cubic Y2O3 (Ia-3, No. 206), ruthenium replacing yttrium, on the 8a site with 6 O neighbours at a mean 2.28 Å / DD-RSH-CAM / nearest-neighbor Ru-O distance (charge state +1) 2.04 Å / Ru displacement from the ideal lattice site, charge state +1 0.00 Å / nearest-neighbor Ru-O distance (charge state 0) 2.12 Å / Ru displacement from the ideal lattice site, charge state 0 0.00 Å / nearest-neighbor Ru-O distance (charge state -1) 2.26 Å / Ru displacement from the ideal lattice site, charge state -1 0.00 Å
YAG (Y3Al5O12) (Ia-3d), Ru on Al's site, on the 16a site with 6 O neighbours at a mean 1.92 Å / DFT-HSE06 / nearest-neighbor Ru-O distance (charge state +2) 1.93 Å / Ru displacement from the ideal lattice site, charge state +2 0.00 Å / nearest-neighbor Ru-O distance (charge state +1) 1.98 Å / Ru displacement from the ideal lattice site, charge state +1 0.00 Å / nearest-neighbor Ru-O distance (charge state 0) 2.03 Å / Ru displacement from the ideal lattice site, charge state 0 0.00 Å
polar orthorhombic ZrO2, ruthenium replacing zirconium / DFT-r2SCAN / nearest-neighbor Ru-O distance (charge state -2) 2.09 Å / Ru displacement from the ideal lattice site, charge state -2 0.46 Å / nearest-neighbor Ru-O distance (charge state -4) 2.02 Å / Ru displacement from the ideal lattice site, charge state -4 1.01 Å